Computed values

bare anatase TiO2(101), ordered monolayer of the phosphonic acid C11H23O3P (R-PO(OH)2 → RPO3H* + H*, R = undec-10-enyl, H* on a surface anion), 3.45 molecules per nm², 2 per cell
functional: BEEF-vdW on rev-vdW-DF2 geometries
remark: this kind of calculation missed its lab check; such changes were mostly too negative
work function shift ΔΦ on coating (vacuum-level step, excluding band bending): -0.84 eV

glassy InGaZnO4, O atom (bonded to 1 Ga and 3 Zn; 3.81 Å from the defect) at interstitial H (charge +1; as a hydroxyl; nearest metals In at 2.5 Å, Zn at 2.5 Å, Zn at 2.5 Å, Ga at 2.8 Å and Zn at 3.1 Å)
functional: r2SCAN
remark: not checked against measurements; a learned potential made the glass; without the cell's charged background, about 0.2 eV higher per unit of positive charge; with the core hole its sign may differ
initial-state O 1s binding energy relative to the average for oxygen in the defect-free film: -0.07 eV
O 1s BE shift (initial state only, same atom, defective minus pristine): 0.19 eV